Calculated properties

With rev-vdW-DF2, we obtain for LaBiRuAlO6 [R3] (at 12 GPa) a DOS near EF (about ±0.2 eV) of 0.433 states/eV per atom, a spin polarisation of the electronic states near the Fermi level of -82.66 % and a largest atomic spin magnetic moment of 0.716 Bohr magnetons.